Computed values

formula; theory; remark; Γ_hop per path in the easiest direction at 25 °C [s⁻¹]; Γ_hop per path in the easiest direction at 100 °C [s⁻¹]; Γ_hop per path in the easiest direction at 250 °C [s⁻¹]; Γ_hop per path in the easiest direction at 400 °C [s⁻¹]
single Zn adatom on 1L-MoSe₂; transition-state theory on r2SCAN+rVV10; "this method missed its lab check on barriers; only a scale, as the barrier is under 3 kT"; 3.4e+11; 4.1e+11; 5.1e+11; 5.7e+11